Crystal  Space group  System  Theory  Result
KLiTiSe3  C2/c  -  DFT-HSE06  calculated least direct gap 1.51 eV; calculated band gap with spin-orbit coupling 1.51 eV
orthorhombic NbAuGaAl  Pmmm, #47  -  DFT-r2SCAN  mean Bader basin volume (Nb) 16.2 Å³; mean Bader basin volume (Au) 23.1 Å³; mean Bader basin volume (Ga) 15.2 Å³; mean Bader basin volume (Al) 10.0 Å³
orthorhombic Rb₂PtI₅  Cmmm, #65  -  r2SCAN+rVV10  plasma frequency 2.25 eV; rms Fermi velocity 10.4 ×10⁵ m/s; resistivity times mean free path 110 ×10⁻¹⁶ Ω m²; lowest plasma frequency 0.31 eV; highest plasma frequency 3.87 eV; resistivity times mean free path along best axis 38.3 ×10⁻¹⁶ Ω m²
orthorhombic Pd₅Pt₂Al  Pbam, #55  -  DFT-r2SCAN  unscreened plasma energy of free electrons 4.25 eV; least unscreened plasma energy over polarisations 3.64 eV; plasmonic quality −ε1/ε2 at 633 nm 0.77; sunlight absorbed by an opaque piece 27 %; daylight through a 10 nm film 22 %; width of hyperbolic range 0.00 eV
monoclinic C₁₀H₁₁BrO₃  Cc, #9  -  r2SCAN+rVV10  elastic constant (C44) 3.7 GPa; elastic constant (C55) 9.3 GPa; elastic constant (C66) 7.7 GPa; elastic constant (C15) -3.8 GPa; elastic constant (C25) 0.4 GPa; elastic constant (C35) -1.4 GPa
monoclinic TlCuSbBr₆  C2, #5  -  r2SCAN+rVV10 shifted to the HSE06 gap  calculated onset above band gap 0.05 eV; onset of direct absorption at 10 per μm 1.73 eV; direct absorption at 589 nm 4.9 per μm; efficiency of an ideal solar cell 0.5 μm thick by direct absorption 31.9 %
trigonal Sr₂Pd₄InSn  P3̄m1, #164  -  DFT-r2SCAN  interband ε2 (3 eV) 5.8; interband ε2 (5 eV) 4.6
La2AgInSe5  Cmc21  -  r2SCAN+rVV10 shifted to the HSE06 gap  refractive index at long wavelengths 2.95; electronic permittivity 8.69; refractive index at 589 nm 3.49; birefringence at long wavelengths 0.054; birefringence at 589 nm 0.142; onset of direct absorption at 1 per μm 1.96 eV
monoclinic LaMoO₄  C2/c, #15  -  DFT-HSE06  calculated band gap 1.44 eV
monoclinic WNi₂Ir₂  C2/m, #12  -  DFT-r2SCAN  mean Bader basin volume (W) 12.7 Å³; mean Bader basin volume (Ni) 10.4 Å³; mean Bader basin volume (Ir) 16.0 Å³
monoclinic Rh₈Pt₂Sn  C2/m, #12  Mössbauer hyperfine parameters of 119Sn  DFT-r2SCAN  isomer shift against CaSnO3 or SnO2 (Sn) 1.24 mm/s; quadrupole splitting (Sn) -0.13 mm/s; field gradient Vzz (Sn) 1.52 ×10²¹ V/m²; field gradient's asymmetry (Sn) 0.62
triclinic Re₂Te₃S  P1̄, #2  -  r2SCAN+rVV10  energy above hull 38 meV/atom; cohesive energy 4.70 eV/atom; density 9.08 g/cm³; formation energy with spin-orbit coupling -0.235 eV/atom